S2 Se1 Te1 W2 (Cm), nanosheet, 2L
functional: N12-SX
remark: doubtful
ionization energy: 6.1 eV

In3Ga3P2As4 (P3m1), Cd substituting for In (next to 4 P), 1 in 9
functional: N12
substitution energy: 0.9 eV

Au1 I7 Pb2 (P-1)
functional: PBEsol
remark: without LO-TO splitting
highest Γ-point phonon frequency: 187 cm⁻¹

Mg3ZnSe4 (P-43m), Sb substituting for Se, 1 in 16
functional: BLYP+D3(BJ)
remark: doubtful: it includes the strain energy of another functional's geometry
substitution energy: 3.6 eV